DFT results

We ran r²SCAN+U+rVV10 on cubic CrAgCs2I6 in Fm-3m, no. 225 and found that its convex hull distance ΔE_hull is 25 meV atom⁻¹, its density ρ is 5.19 g/cm^3 and its ΔHf (incl. SOC) is -0.985 eV per atom.
We ran r2SCAN meta-GGA on cubic Ni4MnEr in F-43m, no. 216 and found that its ΔEf is -0.37 eV per atom.
We ran r2SCAN meta-GGA on tetragonal CaAl2SiO8H4 in I41/a, no. 88 and found that its stiffness coefficient c11 is 177 GPa, its stiffness coefficient c12 is 41.3 GPa, its stiffness coefficient c13 is 74.7 GPa, its stiffness coefficient c33 is 203 GPa, its stiffness coefficient c44 is 69.2 GPa and its stiffness coefficient c66 is 65.9 GPa.
When Ti6Mo5Ni in Cmmm is calculated with r2SCAN meta-GGA, the avg. Bader charge (Ti) is 1.11 e, the avg. Bader charge (Mo) is -1.07 e and the avg. Bader charge (Ni) is -1.32 e.
When tetragonal Ga3Pt4ZrLa2 in P-4m2, no. 115 is calculated with r2SCAN meta-GGA, the mean atomic volume is 20.3 Å^3/atom.
When Na2Al(OH)4Cl in P4/nmm is calculated with r2SCAN meta-GGA, the per-atom electron population of the occupied Al(3p) states is 0.7, the occupied Al 3p band center relative to the valence band maximum is -2.99 eV, the per-atom electron population of the occupied O(2p) states is 5.1, the occupied O 2p band center relative to the valence band maximum is -2.12 eV, the per-atom electron population of the occupied H(1s) states is 0.3 and the occupied H 1s band center relative to the valence band maximum is -4.89 eV.
When monoclinic Sn2La4P in C2/m, no. 12 is calculated with r2SCAN meta-GGA, the DOS at EF is 0.67 per eV per atom.
We ran r²SCAN+rVV10 shifted to the HSE06 gap on tetragonal Bi2Sr3BaO in I4mm, no. 107 and found that its long-wavelength refractive index is 2.87, its clamped-ion dielectric permittivity ε(∞) is 8.24, its index of refraction at 589 nm is 3.47, its zero-frequency electronic birefringence Δn(0) is 0.098, its birefringence Δn at 589 nm is 0.037 and its E_onset (direct absorption, α = 1/μm) is 1.28 eV.
When monoclinic K4FrH5 in C2/m, no. 12 is calculated with r²SCAN+rVV10, the nearest-neighbour bond length d(K–H) is 2.73 Å and the nearest-neighbour bond length d(Fr–H) is 3.07 Å.
When monoclinic Ga2CdBr6 in C2/c, no. 15 is calculated with r²SCAN+rVV10, the avg. Bader charge (Cd) is 1.05 e, the avg. Bader charge (Ga) is 0.97 e and the avg. Bader charge (Br) is -0.50 e.
We ran r²SCAN+rVV10 on Ga2Se5 in I4/m and found that its electron density-of-states effective mass is 0.93 m_e, its effective DOS Nc (T = 300 K) is 2.3e+19 per cm³, its ΔE to next CB is 0.00 eV, its effective mass of holes is 0.71 m_e, its density-of-states mass md* for holes is 3.0 m_e and its valence band effective density of states Nv at room temperature is 1.3e+20 per cm³.
We ran r²SCAN+rVV10 on rhombohedral YbCaPI in R3m, no. 160 and found that its ΔEf is -1.63 eV per atom.
When rhombohedral TiS2 in R-3m, no. 166 is calculated with r²SCAN + spin-orbit coupling, the valence-band spin splitting Δv is 0.00 meV, the valence-band spin-splitting strength αv is 0.00 eV Å, the conduction-band spin splitting is 0.00 meV and the CB spin-splitting coefficient α is 0.00 eV Å.
We ran r2SCAN meta-GGA on tetragonal PdRh2Ti3 in P4/mmm, no. 123 and found that its mean atomic volume is 15.1 Å^3/atom.
When cubic GaIrFeTa in F-43m, no. 216 is calculated with r2SCAN meta-GGA, the bulk modulus B0 is 225 GPa.
When hexagonal TiHfSi in P-62m, no. 189 is calculated with r2SCAN meta-GGA, the nearest-neighbour bond length d(Ti–Si) is 2.52 Å and the nearest-neighbour bond length d(Hf–Si) is 2.80 Å.